## PbZrO3 (space group Imma), Nb substituting for Zr, 1 in 6
r2SCAN+rVV10 results
energy of substitution: 3.00 eV

## α-TeVO4 (space group P21/c), Ta_V, substitution level 1/8
DFT-r2SCAN results
energy of substitution: -1.27 eV

## K2SiAs2 (space group Ibam), Al_Si, substitution level 1/10
DFT-HSE06 results
remark: doubtful: the k-mesh, or the interpolation on it, may be too coarse
energy of substitution: 0.04 eV

## Nb2VAu2 (space group I4/mmm), Mn_V, substitution level 1/5
PET-OMat-S (machine-learned potential) results
energy of substitution: 0.29 eV

## ScInTe2 (space group R3m), Sb_Te (site 1 of 2), substitution level 1/14
r2SCAN+SOC results
remark: doubtful: it includes the strain energy of another functional's geometry
energy of substitution: 1.15 eV

## In2BiSe4 (space group Imma), Pb_In (6-fold site), substitution level 1/8
r2SCAN+rVV10+SOC results
remark: doubtful: it includes the strain energy of another functional's geometry
energy of substitution: 0.00 eV

## Sc5Si3 (space group P63/mcm), Ta_Sc (8-fold site), substitution level 1/30
r2SCAN+SOC results
remark: doubtful: it includes the strain energy of another functional's geometry
energy of substitution: 0.77 eV

## β-PbO2, vanadium on the Pb site, substitution level 1/8
DFT (LDA) results
energy of substitution: -5.40 eV

## Hf2ZrSnSe8 (space group P2/m), As_Se (site 3 of 4), substitution level 1/16
rVV10 results
energy of substitution: 1.43 eV

## BaRh2In9 (space group P6/mmm), Cd substituting for In (10-fold site), 1 in 18
DFT-HSE06 results
energy of substitution: 0.04 eV

## ordered Mg0.25Zn0.75S (space group Cm), Hg_Zn (site 1 of 3), substitution level 1/12
DFT-HSE06 results
remark: doubtful: it includes the strain energy of another functional's geometry
energy of substitution: 1.53 eV

## ordered Cs0.5Rb1.5CuP (space group Pm), K_Cs, substitution level 1/4
rev-vdW-DF2 results
remark: doubtful: it includes the strain energy of another functional's geometry
energy of substitution: -0.06 eV

## La5SnTe4 (space group I4/m), Y_La (next to 1 Sn and 5 Te), substitution level 1/15
optPBE-vdW results
energy of substitution: 0.47 eV

## 4H-BaRuO3, Fe_Ru, substitution level 1/8
DFT (LDA) results
remark: doubtful: it includes the strain energy of another functional's geometry
energy of substitution: -0.22 eV

## In2Al4As5Sb (space group P3m1), Sn_Al (site 2 of 4), substitution level 1/16
DFT-PBEsol results
energy of substitution: 1.20 eV

## Ag5Al2 (space group P-1), In_Al, substitution level 1/8
N12 results
remark: doubtful: it includes the strain energy of another functional's geometry
energy of substitution: 0.08 eV